Computed values

WInO4 [P21/c] | vdW-DF | density of states N(E) averaged over approximately E$_{F}$ ± 0.4 eV: 0.392 states/eV per atom